{"compound": "TaTi2O6", "space_group": "P42/mnm", "method": "HSEsol", "magnetic moment [μB/atom]": 0.11}
{"compound": "La1 Ni6 Pt4 Y1", "space_group": "Immm", "method": "PBEsol", "magnetic moment [μB/atom]": 0.14}